Computed values

At the PBEsol + defect scattering theory level, a Hf atom occupying an Al lattice site in copper dialuminide (CuAl₂) (No. 140) (remark: not checked against measurements) shows a residual resistivity in the dilute limit (averaged over directions) of 10.5 μΩ cm per at.%.
According to optB88-vdW//rev-vdW-DF2, the reaction Sc(Me-amd)* → Sc* + Me-amd* on Sc/Si-terminated ScSi(010) (axes c < a < b) (Me-amd: N,N'-dimethylacetamidinate) (remark: the same calculation in rev-vdW-DF2 missed its lab check; the program warned about an electronic state) has an activation barrier from the adsorbed reactant of 1.35 eV.
According to rev-vdW-DF2, the SiIN(CH₃)₂/TiSi(210) adsorption system (Si-terminated surface, crystal axes chosen so that b < c < a) (remark: this method missed its lab check) has a formation energy (against CH4(g), NH3(g), SiH4(g), HI(g) and H2(g)) of -0.91 eV.
According to r²SCAN+rVV10, SiMe3(NHSiMe3) adsorbed on bare Si(100), with buckled dimers (p(2×2)) (coverage 0.85 per nm², reacted: split into SiC3H9 (on Si) and SiC3H10N (on Si), 1 Si-N bond opened) (remark: this method missed its lab check; other products may be lower) has a reactive adsorption energy from the gas (negative if exothermic) of -2.57 eV.